DFT results

We ran r²SCAN+rVV10 on the (01-1) face of triclinic (C$_{2}$H$_{6}$)(CH$_{4}$)(HCl)$_{2}$(PBrF$_{2}$) (P1) (remark: perhaps lowered by a distortion) and found that its surface energy is 0.1 J/m².

We ran r²SCAN+rVV10 on the (01-12) face of trigonal (SF$_{3}$)(BF$_{4}$) (P3$_{1}$) (remark: perhaps lowered by a distortion) and found that its surface energy is 0.2 J/m².

When the pyrite-type SnO$_{2}$ (201) surface is calculated with r2SCAN, the surface energy is 1.5 J/m².

When the orthorhombic Fe$_{3}$Pt (121) surface (Immm) is calculated with r2SCAN, the surface energy is 2.3 J/m².